Within r2SCAN+U, MnMg<sub>2</sub>Ba<sub>2</sub>F<sub>10</sub> (space group C2/m) is found to have an electron density of states mass of 0.36 m_e, an effective density of conduction states at 300 K of 5.4e+18 per cm³, a distance to the next conduction band of its spin of 1.34 eV, a distance to the conduction bottom of the other spin of 0.44 eV, a hole mass of 34 m_e and a hole density of states mass of 8.9 m_e.

K3V(O2)4 (space group I-42m) was studied in DFT (r2SCAN), where its electron density of states mass equals 5.1 m_e, its effective density of conduction states at 300 K equals 2.9e+20 per cm³, its distance to the next conduction band equals 1.95 eV, its hole mass equals 5.7 m_e, its hole density of states mass equals 8.6 m_e and its effective density of valence states at 300 K equals 6.3e+20 per cm³.

cinnabar-type HgSe was studied in r2SCAN+rVV10, where its electron density of states mass equals 0.60 m_e, its effective density of conduction states at 300 K equals 1.2e+19 per cm³, its distance to the next conduction band equals 1.88 eV, its hole mass equals 1.5 m_e, its hole density of states mass equals 3.8 m_e and its effective density of valence states at 300 K equals 1.9e+20 per cm³. Experimentally, HgSe (zinc blende, F-43m) has a hole mass of 0.78 m_e.

Within r2SCAN+rVV10, C<sub>4</sub>H<sub>16</sub>B<sub>2</sub>N<sub>2</sub> (space group P-1) is found to have an electron density of states mass of 3.0 m_e, an effective density of conduction states at 300 K of 1.3e+20 per cm³, a distance to the next conduction band of 0.10 eV, a hole mass of 1.3 m_e, a hole density of states mass of 1.5 m_e and an effective density of valence states at 300 K of 4.6e+19 per cm³.

Within r2SCAN+rVV10, C<sub>7</sub>H<sub>11</sub>ClCuN<sub>2</sub>O (space group P-1) is found to have an electron density of states mass of 17 m_e, an effective density of conduction states at 300 K of 1.8e+21 per cm³, a distance to the next conduction band of its spin of 2.29 eV, a hole density of states mass of 19 m_e, an effective density of valence states at 300 K of 2e+21 per cm³ and a distance to the next valence band of its spin of 0.18 eV.

Within DFT (r2SCAN), AgMnSnS4 (space group Imma) is found to have an electron density of states mass of 0.84 m_e, an effective density of conduction states at 300 K of 1.9e+19 per cm³, a distance to the next conduction band of its spin of 1.05 eV, a hole mass of 1.2 m_e, a hole density of states mass of 2.7 m_e and an effective density of valence states at 300 K of 1.1e+20 per cm³.

SnGaF<sub>5</sub> (space group Immm) was studied in DFT (r2SCAN), where its electron density of states mass equals 1.0 m_e, its effective density of conduction states at 300 K equals 2.6e+19 per cm³, its distance to the next conduction band equals 1.73 eV, its hole mass equals 2.1 m_e, its hole density of states mass equals 5.0 m_e and its effective density of valence states at 300 K equals 2.8e+20 per cm³.

ScCuBa<sub>2</sub>O<sub>4</sub> (space group P4/mmm) was studied in DFT (r2SCAN), where its electron density of states mass equals 2.7 m_e, its effective density of conduction states at 300 K equals 1.1e+20 per cm³, its distance to the next conduction band equals 1.28 eV, its hole mass equals 4.0 m_e, its hole density of states mass equals 7.9 m_e and its effective density of valence states at 300 K equals 5.5e+20 per cm³.

Within r2SCAN+U, VO<sub>2</sub> (space group Cc) is found to have an electron density of states mass of 4.4 m_e, an effective density of conduction states at 300 K of 2.3e+20 per cm³, a distance to the next conduction band of its spin of 0.15 eV, a distance to the conduction bottom of the other spin of 0.87 eV, a hole mass of 4.9 m_e and a hole density of states mass of 3.6 m_e.

Within DFT (r2SCAN), NpRb<sub>3</sub>F<sub>6</sub> (space group C2) is found to have an electron density of states mass of 0.40 m_e, an effective density of conduction states at 300 K of 6.4e+18 per cm³, a distance to the next conduction band of its spin of 0.54 eV, a distance to the conduction bottom of the other spin of 0.04 eV, a hole density of states mass of 29 m_e and an effective density of valence states at 300 K of 3.9e+21 per cm³.

Ba2LuPaO6 (space group Fm-3m) was studied in DFT (r2SCAN), where its electron density of states mass equals 43 m_e, its effective density of conduction states at 300 K equals 7.1e+21 per cm³, its distance to the next conduction band equals 0.56 eV, its hole mass equals 1.1 m_e, its hole density of states mass equals 8.2 m_e and its effective density of valence states at 300 K equals 5.9e+20 per cm³.

C13H12BrCl2NO5 (space group P-1) was studied in r2SCAN+rVV10, where its electron density of states mass equals 8.7 m_e, its effective density of conduction states at 300 K equals 6.4e+20 per cm³, its distance to the next conduction band equals 0.02 eV, its hole mass equals 10 m_e, its hole density of states mass equals 6.5 m_e and its effective density of valence states at 300 K equals 4.1e+20 per cm³.

Pu<sub>2</sub>LaRb<sub>3</sub>Te<sub>6</sub> (space group C2/m) was studied in r2SCAN+rVV10, where its electron density of states mass equals 16 m_e, its effective density of conduction states at 300 K equals 1.6e+21 per cm³, its distance to the next conduction band of its spin equals 0.00 eV, its hole density of states mass equals 14 m_e, its effective density of valence states at 300 K equals 1.3e+21 per cm³ and its distance to the next valence band of its spin equals 0.00 eV.

LiBaInF6 (space group P-31c) was studied in DFT (r2SCAN), where its electron density of states mass equals 0.62 m_e, its effective density of conduction states at 300 K equals 1.2e+19 per cm³, its distance to the next conduction band equals 0.77 eV, its hole mass equals 11 m_e, its hole density of states mass equals 23 m_e and its effective density of valence states at 300 K equals 2.7e+21 per cm³.

AgLi<sub>4</sub>Cl<sub>5</sub> (space group P3m1) was studied in DFT (r2SCAN), where its electron density of states mass equals 0.82 m_e, its effective density of conduction states at 300 K equals 1.9e+19 per cm³, its distance to the next conduction band equals 0.66 eV, its hole mass equals 4.4 m_e, its hole density of states mass equals 3.8 m_e and its effective density of valence states at 300 K equals 1.9e+20 per cm³.

Within r2SCAN+rVV10, MgS (space group P63/m) is found to have an electron density of states mass of 0.34 m_e, an effective density of conduction states at 300 K of 5e+18 per cm³, a distance to the next conduction band of 0.87 eV, a hole mass of 4.6 m_e, a hole density of states mass of 9.7 m_e and an effective density of valence states at 300 K of 7.6e+20 per cm³.

Within DFT (r2SCAN), GaO<sub>3</sub>H<sub>3</sub> (space group R-3) is found to have an electron density of states mass of 0.38 m_e, an effective density of conduction states at 300 K of 5.9e+18 per cm³, a distance to the next conduction band of 3.84 eV, a hole mass of 8.3 m_e, a hole density of states mass of 18 m_e and an effective density of valence states at 300 K of 2e+21 per cm³.

InF (space group Aem2) was studied in r2SCAN+rVV10, where its electron density of states mass equals 1.0 m_e, its effective density of conduction states at 300 K equals 2.7e+19 per cm³, its distance to the next conduction band equals 1.16 eV, its hole mass equals 0.64 m_e, its hole density of states mass equals 0.93 m_e and its effective density of valence states at 300 K equals 2.2e+19 per cm³.

Ca<sub>3</sub>SiN<sub>3</sub>F (space group C2/c) was studied in DFT (r2SCAN), where its electron density of states mass equals 0.52 m_e, its effective density of conduction states at 300 K equals 9.3e+18 per cm³, its distance to the next conduction band equals 0.31 eV, its hole mass equals 3.9 m_e, its hole density of states mass equals 5.2 m_e and its effective density of valence states at 300 K equals 3e+20 per cm³.

Na<sub>2</sub>SiN<sub>2</sub> (space group Ibam) was studied in DFT (r2SCAN), where its electron density of states mass equals 0.39 m_e, its effective density of conduction states at 300 K equals 6.1e+18 per cm³, its distance to the next conduction band equals 3.17 eV, its hole mass equals 2.1 m_e, its hole density of states mass equals 5.3 m_e and its effective density of valence states at 300 K equals 3e+20 per cm³.

K2PmSmSe4 (space group P2/m, no. 10) was studied in r2SCAN+rVV10, where its electron density of states mass equals 1.2 m_e, its effective density of conduction states at 300 K equals 3.4e+19 per cm³, its distance to the next conduction band equals 0.01 eV, its hole mass equals 0.74 m_e, its hole density of states mass equals 1.4 m_e and its effective density of valence states at 300 K equals 4e+19 per cm³.

Ti<sub>3</sub>La<sub>2</sub>O<sub>9</sub> (space group P-1) was studied in DFT (r2SCAN), where its electron density of states mass equals 4.9 m_e, its effective density of conduction states at 300 K equals 2.7e+20 per cm³, its distance to the next conduction band equals 0.29 eV, its hole mass equals 4.3 m_e, its hole density of states mass equals 6.4 m_e and its effective density of valence states at 300 K equals 4.1e+20 per cm³.

Within DFT (r2SCAN), MoNa<sub>3</sub>O<sub>3</sub>F<sub>3</sub> (space group R3) is found to have an electron density of states mass of 3.3 m_e, an effective density of conduction states at 300 K of 1.5e+20 per cm³, a distance to the next conduction band of 0.34 eV, a hole mass of 14 m_e, a hole density of states mass of 24 m_e and an effective density of valence states at 300 K of 3e+21 per cm³.

Sr<sub>3</sub>As<sub>2</sub>O<sub>8</sub> (space group P2<sub>1</sub>/c) was studied in DFT (r2SCAN), where its electron density of states mass equals 0.48 m_e, its effective density of conduction states at 300 K equals 8.4e+18 per cm³, its distance to the next conduction band equals 1.33 eV, its hole mass equals 28 m_e, its hole density of states mass equals 28 m_e and its effective density of valence states at 300 K equals 3.6e+21 per cm³.

Within r2SCAN+rVV10, C<sub>4</sub>H<sub>10</sub>ClN (space group Pnma) is found to have an electron density of states mass of 1.1 m_e, an effective density of conduction states at 300 K of 2.7e+19 per cm³, a distance to the next conduction band of 0.47 eV, a hole mass of 5.2 m_e, a hole density of states mass of 8.2 m_e and an effective density of valence states at 300 K of 5.9e+20 per cm³.

Within r2SCAN+U, VCs<sub>2</sub>F<sub>4</sub> (space group I4/mmm) is found to have an electron density of states mass of 0.46 m_e, an effective density of conduction states at 300 K of 7.9e+18 per cm³, a distance to the next conduction band of its spin of 0.36 eV and a distance to the next valence band of its spin of 0.00 eV.

Within DFT (r2SCAN), LaTiVO6 (space group P3) is found to have an electron density of states mass of 30 m_e, an effective density of conduction states at 300 K of 4.2e+21 per cm³, a distance to the next conduction band of 0.03 eV, a hole mass of 2.4 m_e, a hole density of states mass of 3.1 m_e and an effective density of valence states at 300 K of 1.3e+20 per cm³.

ordered Hg<sub>0.25</sub>Cd<sub>0.75</sub>Se (space group P-43m) was studied in r2SCAN+rVV10, where its electron density of states mass equals 0.062 m_e, its effective density of conduction states at 300 K equals 3.9e+17 per cm³, its distance to the next conduction band equals 2.62 eV, its hole mass equals 0.72 m_e, its hole density of states mass equals 2.0 m_e and its effective density of valence states at 300 K equals 6.9e+19 per cm³.

Within r2SCAN+U, TiAl<sub>2</sub>MnO<sub>6</sub> (space group R3) is found to have an electron density of states mass of 21 m_e, an effective density of conduction states at 300 K of 2.4e+21 per cm³, a distance to the next conduction band of its spin of 0.00 eV, a hole mass of 7.9 m_e, a hole density of states mass of 17 m_e and an effective density of valence states at 300 K of 1.8e+21 per cm³.

In<sub>2</sub>CdGeN<sub>4</sub> (space group I-42m) was studied in DFT (r2SCAN), where its electron density of states mass equals 0.071 m_e, its effective density of conduction states at 300 K equals 4.7e+17 per cm³, its distance to the next conduction band equals 2.93 eV, its hole mass equals 0.94 m_e, its hole density of states mass equals 1.5 m_e and its effective density of valence states at 300 K equals 4.6e+19 per cm³.

InAsO<sub>4</sub> (space group Cmcm) was studied in DFT (r2SCAN), where its electron density of states mass equals 0.31 m_e, its effective density of conduction states at 300 K equals 4.3e+18 per cm³, its distance to the next conduction band equals 3.13 eV, its hole mass equals 1.9 m_e, its hole density of states mass equals 2.2 m_e and its effective density of valence states at 300 K equals 8.5e+19 per cm³.

Within DFT (r2SCAN), TiSc<sub>3</sub>Mg<sub>2</sub>S<sub>8</sub> (space group R-3m) is found to have an electron density of states mass of 0.76 m_e, an effective density of conduction states at 300 K of 1.7e+19 per cm³, a distance to the next conduction band of its spin of 0.00 eV, a distance to the conduction bottom of the other spin of 0.31 eV, a hole mass of 4.5 m_e and a hole density of states mass of 6.6 m_e.